DFT results

We ran r²SCAN on Ba3Pd4Zn2 (C2/m) and found that its unscreened plasma energy of free electrons is 3.08 eV, its least unscreened plasma energy over polarisations is 1.97 eV, its lowest plasmon is 6.13 eV, its plasmonic quality −ε1/ε2 at 633 nm is 0.08, its sunlight absorbed by an opaque piece is 49 % and its daylight through a 10 nm film is 38 %.

We ran r2SCAN+U on CoMnCrO4 (P4122) and found that its net magnetic moment is 0.57 μB/atom.